First-principles data

The (001) facet of MgRh$_2$Si (space group Cmcm, orthorhombic) (film 17.5 angstroms in thickness) was studied in HSE06, where its work function Φ equals 3.84 eV.
Within r2SCAN, a neutral Nb vacancy in LaNb2Ni9 (space group C2/m) (36-atom cell, from the pure elements) is found to have an energy of formation of 1.99 eV.
Within HSEsol, the (110) facet of Cd$_2$SeTe (space group I$\bar{4}$2d, tetragonal) (film 8.9 angstroms in thickness) is found to have a calculated lowest direct bandgap of 2.098 eV.
Within HSE06, Si replacing Ge in thortveitite-type In$_2$Ge$_2$O$_7$ (space group C2/m, monoclinic) (x_Si = 16.7%) is found to have an a of 6.654 Å, a unit-cell edge length b of 8.813 Å, a lattice parameter c of 4.911 Å, a mean distance between the dopant and its 4 nearest neighbours of 1.636 Å and a relative change in mean atomic volume of -1.465 %.
Within HSE06, Ta substituting for Ca (12-fold site) in Ca3Zn2Ga9 (space group C2/m) (1 in 6) is found to have a substitutional energy of 3.17 eV.
Rh replacing Co (site 2 of 3) in La$_2$Co$_5$B$_4$ (space group Fmmm, orthorhombic) (site fraction 1/15) was studied in WC (remark: doubtful: it includes the strain energy of another functional's geometry), where its substitutional energy equals -0.44 eV.
Within PBEsol, the (001) facet of ZrPtSi$_2$ (space group Cmcm, orthorhombic) (film 9.8 angstroms in thickness) is found to have a D(E) averaged from about 0.2 eV below to about 0.2 eV above E$_F$ of 0.438 states/eV per atom.
The (100) facet of YCo$_2$Si$_2$ (space group I4/mmm, tetragonal) (film 5.7 angstroms in thickness) was studied in PBEsol, where its D(E) averaged from about 0.2 eV below to about 0.2 eV above E$_F$ equals 0.897 states/eV per atom.
Within PET-MAD-S 1.6 (machine-learned potential), the (100) facet of Na$_4$GaI$_5$ (space group C2/m, monoclinic) (film 19.7 angstroms in thickness) is found to have a surface energy σ of 0.30 J m⁻².
Mg replacing Mn in L12 MnNi$_3$ (x_Mg = 11.1%) was studied in PBEsol, where its D(E) averaged from about 0.4 eV below to about 0.4 eV above E$_F$ equals 1.150 states/eV per atom, its spin polarization near the Fermi level equals 14.89 %, its net magnetic moment of the simulation cell (spin only) equals 36.65 μ_B and its largest local spin magnetic moment μ$_{spin}$ equals 3.009 μ_B.
Within r2SCAN, a neutral Sn vacancy (next to 3 Au and 3 Cu) in CoAu2CuSn4 (space group P3m1) (32-atom cell) is found to have a mean outward relaxation of the nearest neighbours around the defect of 0.001 Å and a maximum atomic displacement in the host lattice of 0.070 Å.
Within r2SCAN, a neutral O interstitial in CuCr2O4 (space group Fd-3m) (28-atom cell, from the pure elements) is found to have an energy of formation of 2.07 eV.